Calculations on gaseous BiBr2 (name: bismuth dibromide) with PBE0-D3(BJ)//ωB97X-D3(BJ) (remark: not checked against measurements) yield a first vertical ionization energy of 8.10 eV, an AIE of 8.07 eV, a vertical electron affinity (VEA) of 2.01 eV, an AEA of 2.45 eV and an E(neutral) − E(anion) at the anion's equilibrium geometry of 3.40 eV.
Calculations on one CO2 molecule in organosilicate glass (SiCOH) with one methyl group to each Si (modelled as Si22C22O33H66) (at one cell's lowest site, centred 2.34 Å from the nearest atom of the undisturbed glass, closest contact O to H 2.45 Å) with r2SCAN+rVV10 (remark: not checked against measurements; the glass is a bond-switching model) yield a gas insertion energy E_ins (w.r.t. the free gas, negative for binding) of -0.39 eV and a zero-point vibrational energy (ZPVE) correction to the solution energy of 0.03 eV.
With a collision-limit estimate on ωB97M(2)//PBE0-D3(BJ), we obtain for the gas-phase reaction WH5 → WH4 + H (remark: not checked against measurements) a common logarithm of an upper bound on the high-pressure-limit rate constant in s⁻¹ at 200 °C of -10.4, a common logarithm of an upper bound on the high-pressure-limit rate constant in s⁻¹ at 300 °C of -5.8 and a common logarithm of an upper bound on the high-pressure-limit rate constant in s⁻¹ at 400 °C of -2.6.
With DD-PBE0 on HSE06 geometries, we obtain for a complex of Ge on the Si site and an O vacancy defect in alpha-quartz SiO2 in P3_221, No. 154 (charge +1, spin 1/2, about C1 symmetry, nucleus: Ge with 3 O at 1.75 Å, part of the defect and with the most spin) (remark: this charge is never the stable one) a C_Q(⁷³Ge) of 15.8 MHz and a net spin within the atom's Voronoi cell of 0.667 electrons.
With RPBE on rescaled r2SCAN geometries, we obtain for a freestanding NW (wire axis ∥ [110], D = 0.8 nm) of TaAs in I4_1md, No. 109 (14 atoms per unit cell, composition Ta7As7, T = 300 K, transport along the wire axis) (remark: not checked against measurements; partly reconstructed from the ideal cut; very sensitive to the Fermi level) a ballistic quantum conductance at ΔE_F = -0.2 eV of 1.59 G₀, a ballistic quantum conductance at ΔE_F = -0.1 eV of 1.32 G₀, a ballistic quantum conductance at ΔE_F = +0.1 eV of 2.42 G₀ and a ballistic quantum conductance at ΔE_F = +0.2 eV of 2.62 G₀.
With rev-vdW-DF2//r2SCAN+rVV10, we obtain for the reaction Ru(chd)(CO)3 → Ru(chd)(CO)2* + CO* (Ru(chd)(CO)3 = tricarbonyl(1,3-cyclohexadiene)ruthenium) at a full inhibitor layer of butanethiol (bound by BuSH → C4H9S* + ½ H2; 5.6 per nm²), less one molecule per cell, on bare TiN(100) surface (cell footprint 1.78 nm²) (remark: not checked against measurements; from a constrained structure, not a true saddle; the inhibitors move aside, over an unknown barrier; the reference layer relaxed to a lower form; the true top may be higher) a transition-state level, with the zero of energy at the separated reactants of 2.30 eV, an E_a from the adsorbed state of 2.74 eV and a shift of the transition-state energy by the inhibitor, inhibited less uninhibited surface, each at its best site of 2.76 eV.
Calculations on one impact of a neutral 15 eV Ar atom on clean Cu(111) surface (normal incidence, aimed 0.1 Å from the topmost Cu atom, impact parameters 0.10 Å to top-layer Cu and 1.36 Å to Cu lying 2.1 Å below the top, slab temperature 0 K, depth measured from the topmost host atom (negative above it)) with r2SCAN molecular dynamics (remark: one trajectory, not a mean) yield a kinetic energy of the projectile at t = 79.2 fs of 2.44 eV, a kinetic energy of the projectile at t = 98 fs of 2.50 eV and a kinetic energy of the projectile at t = 116.7 fs of 2.50 eV.
Calculations on the reaction Al(hfac)2* + F* → Al vacancy + AlF(hfac)2(g) at a top Al atom (originally bonded to 3 F and 3 O) on fluorinated α-Al2O3(0001) with 10.2×10¹⁴ F/cm² (restructured surface, 1.37 nm² supercell) with rev-vdW-DF2//r2SCAN+rVV10 (remark: not checked against measurements; a state may be metastable; the starting site has a lower form; the surface has many rebuilt forms, and lower ones may exist) yield an energy change on desorption of the etch product of 4.00 eV.
With r2SCAN+rVV10, we obtain for ZnMe2 adsorbed on bare NiSi(010), in the setting Pnma, whose b is the shortest axis (coverage 0.89 per nm², reacted: split into ZnCH3 (on Ni and Si) and CH3 (on Si), 1 Zn-C bond opened) (remark: not checked against measurements; the thin slab distorts; the surface is metastable, as it has a lower form; other products may be lower) a reaction energy for chemisorption from the gas, with reaction at the surface (negative = exothermic) of -2.68 eV.
Calculations on a Ga atom (with a share of the trapped electrons; neighbours O at 1.87, 1.88 and 1.98 Å; nearest metal Ga at 2.53 Å; 1.46 Å from the defect) at an O vacancy (charge 0; the missing O was bonded to 2 Ga and 1 Zn; nearest metals Ga at 1.4 Å, Ga at 1.5 Å, Zn at 2.8 Å, In at 2.9 Å and In at 3.4 Å) in amorphous InGaZnO4 with r2SCAN ΔSCF (remark: not checked against measurements; a learned potential made the glass; includes a lasting rearrangement of the glass) yield a Ga 2p core-level binding energy shift relative to the Ga average in the defect-free film of -0.43 eV.
Calculations on the etch step (*Si)SiF3 + H2O(g) → *SiH + SiF3(OH)(g) (H2O breaking the last Si-Si back bond; once the site has reacted with 2 HF) on Si(110) with a single hydrogen atom chemisorbed on each first-layer silicon atom (computational cell spanning 1.25 nm² in the surface plane) with RPBE//r2SCAN+rVV10 (remark: not checked against measurements; may include the relief of strain in an etched pit) yield a reaction energy from separated reactants to separated products of -2.93 eV, a reaction energy before product desorption (relative to isolated reactants) of -2.77 eV and an energy required to desorb the volatile reaction product of -0.16 eV.
Calculations on Mo on Si's site in HfSiO4 in I41/amd with HSE06 (remark: less sure for a partly filled d or f shell; the carriers may be the host's own; a charge may not be stable; the host's gap may be too narrow) yield a (3−/4−) transition level above the valence band of 6.49 eV and a (3−/4−) transition level below the conduction band of 0.72 eV.
With r2SCAN+rVV10, we obtain for a surface Ru atom (bonded to 6 Al and 4 Ru, and to 2 C of the adsorbate; 0.1 Å above the adsorbate-free surface's top heavy atom; one of 2 alike) beside intact adsorbed benzotriazole on bare RuAl(110) surface (adsorption density 1.00 nm⁻²) a min. Ru-Al bond distance of 2.55 Å, a maximum Ru–Al bond length of 2.68 Å, a smallest bonded Ru–Ru distance of 2.96 Å, a length of the longest ruthenium–ruthenium bond of 3.10 Å, a shortest surface–adsorbate Ru–C distance of 2.18 Å and a d_max(Ru–C) to the adsorbate of 2.25 Å.
With RPBE//rev-vdW-DF2, we obtain for dissociation of adsorbed SiH3OCH(CH3)2 into SiH2OCH(CH3)2* and H* on Si-terminated C54 TiSi2(111) (remark: not checked against measurements) a reaction energy with each species adsorbed separately of -0.44 eV.
With HSE06 on r2SCAN geometries, we obtain for an In atom (neighbours O at 2.10, 2.16, 2.17, 2.19 and 2.22 Å; nearest metal Zn at 2.94 Å; 4.79 Å from the defect) at an O vacancy (charge +1; the missing O was bonded to 3 In and 1 Ga; nearest metals In at 1.6 Å, Ga at 2.0 Å, In at 2.5 Å, In at 2.7 Å and Zn at 3.3 Å) in amorphous oxide with a metal composition of In:Ga:Zn = 3:2:1 (remark: not checked against measurements; a learned potential made the glass; it may ionize in a larger cell; this method's Ga and In couplings were 30 to 70% too small in two measured radicals; the isotropic part lacks core polarization; this form is never the stable one in HSE06) a ¹¹⁵In isotropic hyperfine coupling constant of 273 MHz, a principal ¹¹⁵In hyperfine coupling constant of least magnitude of 271 MHz, a ¹¹⁵In hyperfine interaction along the principal axis of second-strongest coupling of 272 MHz and an A_max(¹¹⁵In) (hyperfine principal value of largest magnitude) of 274 MHz.
With r2SCAN, we obtain for w-Al0.83Sc0.17N:Gd with Gd at 16.7% of cation sites (no applied stress, one quasirandom Al32Sc8Gd8N48 supercell, lowest-energy route found for polarity inversion of 48 f.u., path unconstrained) (remark: not checked against measurements) a switching barrier E_b of 41.0 meV per formula unit.
Calculations on a free-standing (-111) slab of monoclinic (P21/c) HfO2 with 6 cation layers (bare, doped with 2 N for O and 1 O vacancy per 44 Å² cell, dopants in the outermost cation layer) with r2SCAN+rVV10 (remark: not checked against measurements) yield a ΔE_sol (reactant NH3, product H2O) of 2.813 eV per N and a vacuum-level step change ΔΔE_vac (doped minus undoped, dopant side minus opposite side) of -0.38 eV.
With optB88-vdW//rev-vdW-DF2, we obtain for the reaction MoCl4(g) + N2H4(g) → Mo(s) + N2(g) + 4 HCl(g) (remark: this method missed its lab check, putting depositions too far uphill) an electronic contribution to the reaction energy of 0.46 eV, a Gibbs reaction energy at 200 °C, all gases at 1 bar each of -1.78 eV, a Gibbs reaction energy at 300 °C, all gases at 1 bar each of -2.15 eV and a Gibbs reaction energy at 400 °C, all gases at 1 bar each of -2.52 eV.
Calculations on Pt in place of one Rh atom 4.0 Å below the Rh(110) surface with r2SCAN+rVV10 on rescaled rev-vdW-DF2 geometries (remark: the same calculation in rev-vdW-DF2 missed its lab check on pure metals) yield a substitution energy of Pt for Rh relative to bulk Pt and bulk Rh of -0.05 eV and a seg. energy (ref. like site at depth 5.2 Å, negative favors this site) of 0.00 eV.
With r2SCAN+rVV10, we obtain for Pca2₁ Hf0.5Zr0.5O2 with 9.38% Sr on cation sites, compensated by vacancies on 4.69% of O sites (fully relaxed Zr15Hf14Sr3O61 supercell, one special quasi-random structure) a cell volume normalised by the number of cation sites of 34.53 Å³ and a mean polar shift of the anions from ideal fluorite positions of 0.231 Å.
Calculations on the reactant complex of the gas-phase reaction MoOCl4 + cyclo[OSiH2OSiH2] → MoO(OSiH2OSiH2Cl)Cl3 (singlet; second reactant: a molecular model of a siloxane ring of two Si; surface modeled: silica) with ωB97X-D3(BJ) yield a Si–Cl separation for the bond created by the reaction of 3.22 Å and a Mayer bond order of the Si–Cl bond formed in the reaction of 0.06.
Calculations on the reactant complex of the gas-phase reaction Al(CH3CH(CH3)O)(CH3)2 + Si(OH)(CH3)(OSiH3)2 → Al(OSi(CH3)(OSiH3)2)(CH3CH(CH3)O)(CH3) + CH4 (singlet; second reactant: a molecular model of a silanol beside a methyl; surface modeled: a low-k organosilicate) with PW6B95-D3(BJ)//ωB97X-D3(BJ) (remark: not checked against measurements) yield a ΔH(298 K) relative to separated reactants of -103.5 kJ mol⁻¹.
Calculations on the reaction [CHO2]* + HfCl4 → Cl* + [CHO2]HfCl3 at a full inhibitor layer of HCOOH (bound by HCOOH + NH2* → CHO2* + NH3; 4.3 per nm²), less one molecule per cell, on amorphous Si3N4 with 4.3 NH2 and 4.3 NH per nm² (1.16 nm² cell) with r2SCAN+rVV10 (remark: not checked against measurements; an unconfirmed saddle; its edge-sharing tetrahedra may be unusually reactive; one patch of a glass that a learned potential made; the slab has a lower form) yield a transition-state level, with the zero of energy at the separated reactants of -0.24 eV and an E_a from the adsorbed state of 1.34 eV.
Calculations on a complex of Ti on the Si site and a C vacancy defect in 4H-SiC (hk configuration, C(h) and Si(k) sites, total magnetic moment 0 μ_B for q = 0 and 1 μ_B for q = -1) with DD-r2SCAN (remark: the spin is unsure) yield a (0/1−) acceptor level above the valence band of 2.01 eV and a (0/1−) acceptor level below the conduction band of 1.50 eV.
With transition-state theory on r2SCAN+rVV10 (no better than guessing on published processes), we obtain for the initial uptake of AlCl3 after the inhibitor (dimethylamino)trimethylsilane (100 Pa; a full layer wherever it stays) on clean Cu(111) vs. amorphous SiO2 with 4.1 OH/nm² (gas-phase precursor at a pressure of 10 Pa) (remark: this method missed its lab check on sticking probabilities; first steps on ideal surfaces, not a film's selectivity; one patch of a glass that a learned potential made; the limits are for a further step that takes 1 s or no time; the reference surface relaxed to a lower form; the slab has a lower form; this approach missed its lab check on selectivity; uptake on Cu(111) may be too high; uptake on SiO2 may be too high) a lower limit of log10 of the uptake-rate ratio Cu(111)/SiO2 at 250 °C of 6.6 and an upper bound for the uptake rate on Cu(111) relative to that on SiO2, as log10, at 250 °C of 8.2.
Calculations on P on the W site in tungstenite (WS2) in P6_3/mmc, No. 194 with DD-RSH-CAM (remark: this method missed its lab check on levels) yield a zero-phonon line energy E_ZPL for capture of an electron by the defect with charge 0 of 1.27 eV, a lattice reorganization energy λ (e⁻ capture, initial q = 0) of 0.03 eV, a peak photon energy emitted if electron capture by the 0 charge state is radiative of 1.24 eV and an emission FWHM at room temperature for electron capture in charge state 0 of 0.10 eV.
Calculations on an In atom (bonded to 6 O; 3.91 Å from the defect) (the higher in shift of 2 such) at an O vacancy holding two H (charge 0; as two H on metals; the missing O was bonded to 4 In and 1 Zn; nearest metals Zn at 1.7 Å, In at 2.4 Å, In at 2.6 Å, In at 2.7 Å and In at 2.7 Å) in amorphous indium zinc oxide with an atomic In:Zn ratio of 5:1 with r2SCAN (remark: not checked against measurements; a learned potential made the glass; with the core hole its sign may differ) yield an initial-state In 1s core-level binding energy shift relative to the In average in the defect-free film of -0.17 eV and an initial-state In 1s core-level binding energy shift relative to the same atom in the defect-free structure of -0.04 eV.
Calculations on an O atom (neighbours Ga at 1.80 Å (which has 4 O), Ga at 1.87 Å (4 O), Ga at 1.93 Å (4 O); 2.11 Å from the defect) at an O vacancy holding one H (charge -1; as H on metal; the missing O was bonded to 3 Ga; nearest metals Ga at 1.6 Å, Ga at 1.9 Å, Ga at 2.4 Å, Ga at 3.2 Å and Ga at 3.5 Å) in amorphous form of Ga2O3 with LAK on r2SCAN geometries (remark: such values missed their lab check; a learned potential made the glass; metals trap two of the electrons, and in HSE06 such forms are almost never as stable as charge +1) yield a ¹⁷O quadrupolar coupling constant C_Q of 4.03 MHz and a η_Q of 0.29.
With LAK + defect scattering theory, we obtain for off-center N on the Ru site in Ru2Al3 in I4/mmm, No. 139 (remark: not checked against measurements) an average residual resistivity per at.% over crystal directions, dilute limit of 56.4 μΩ cm per at.%.
Calculations on the reaction [C4H3N]H* + HfCl4 → [C4H3N]HfCl3* + HCl at a full inhibitor layer of pyrrole (bound by pyrrole → C4H4N* + ½ H2; 4.7 per nm²) on clean W(110) surface (1.48 nm² periodic slab, gas held at 10 Pa) with transition-state theory on optB88-vdW//r2SCAN+rVV10 (remark: not checked against measurements; with estimated vibrations) yield an Arrhenius activation energy E_a with the adsorbed state as initial state, T = 250 °C of 1.40 eV, a log10 k_fwd (k_fwd in s⁻¹, adsorbed reactant) at 250 °C of -2.2 and a log10 of the reaction probability per impingement at T = 250 °C of -12.5.
Calculations on a shorted MIM capacitor with a wurtzite Al0.67Sc0.33N(0001) dielectric and Al(111) electrodes (8 cation planes thick, ordered alloy with zigzag chains of the rarer cation, fcc Al strained to fit the film, abrupt single-domain model, with 1 N added for each outermost cation at its top interface) with LDA on r2SCAN+rVV10 geometries (remark: not checked against measurements; an electrode reconstructed; a band edge is near the Fermi level in r2SCAN+rVV10, so carriers may spill into the film; such voltages were far off in lab checks, mostly with the wrong sign) yield a built-in bias V_bi (TE minus BE electron barrier, D = 0) of -0.09 V.
With r2SCAN ΔSCF on r2SCAN+rVV10 geometries, we obtain for a C atom (in C9H15Pt; bonded to 3 C and Pt, and to Ru of the surface) of the adsorbed product of the step Pt(MeCp)Me3 → C9H15Pt* + H* (Pt(MeCp)Me3 dissociates at a C-H bond of the ring's methyl) on (2×2)-O/Ru(0001) (0.25 ML, hcp hollow) (adsorption density 0.99 nm⁻²) (remark: not checked against measurements; the product may have lower forms) a core-level C 1s binding-energy shift (relative to C bonded to 3 C and Pt in gaseous Pt(MeCp)Me3, after adding the adsorbate-free surface's work function) of -0.55 eV, an initial-state part of the C 1s shift (relative to C bonded to 3 C and Pt in gaseous Pt(MeCp)Me3, after adding the adsorbate-free surface's work function) of 1.48 eV and a final-state (screening) part of the C 1s shift (relative to C bonded to 3 C and Pt in gaseous Pt(MeCp)Me3, after adding the adsorbate-free surface's work function) of -2.03 eV.